Simulation summary

[SCAN] tetragonal Ca2Au4GaGe3 in P-4m2, at a pressure of 4 GPa (remark: doubtful: the average over energy may be far from the value at the Fermi level itself, and can even change the other way): electronic density of states near the Fermi level (within about 0.2 eV) = 0.364 states/eV per atom
[TM] Mo2CrNbN4 in P-3m1: cell volume per atom = 9.7 Å3/atom
[HSE06] tetragonal ordered Mg0.6Hg0.4Te in I-4m2: electron effective mass m* = 0.13 m_0
[HSE06] monoclinic CsBi4Te6 (cesium bismuth telluride) in C2/m, -1% equibiaxial strain in (100): largest Bi–ligand distance in the first coordination shell = 3.561 angstrom, perpendicular strain ε_⊥ along the (100) normal = 0.531 %
[LDA] trigonal Ga7AlSe5S3 in P3m1: calculated band gap E_g = 1.11 eV
[PBEsol] hexagonal W2Ir3Co3 in P-6m2, (11-20) in-plane biaxial strain of +1.5%, no out-of-plane cell relaxation: mean nearest-neighbour (NN) spacing = 2.622 angstrom, shortest center-to-vertex distance in the Ir coordination polyhedron = 2.611 angstrom, largest Ir–ligand distance in the first coordination shell = 2.777 angstrom
[rev-vdW-DF2+U] triclinic C10H24Cu2N4O8 in P-1, at a pressure of 0.5 GPa (remark: not the ground state): highest spin magnetic moment among all atomic sites = 0.607 Bohr magnetons
[r2SCAN+rVV10] orthorhombic Lu2Cu2SrPbS6 in Amm2, lattice fixed to that of Lu2Cu2SrPbSe6: calculated band gap E_g = 1.85 eV